{"formula": "Ba2 Ga4 Se3 Te5", "sg": "Pm", "xc": "DFT (PBEsol)", "harmonic average of the effective mass of holes over crystal directions [m_0]": 0.618, "VRH shear modulus G [GPa]": 14.09, "VRH-averaged elastic modulus E [GPa]": 35.73, "ω_max(Γ) of the simulation cell [1/cm]": 255.6, "energy of mixing ΔE_mix (reference states: BaGa2Te4 and BaGa2Se4, both in space group Cccm) [meV/atom]": 11.95, "Voigt-Reuss-Hill Poisson ratio ν_VRH": 0.268}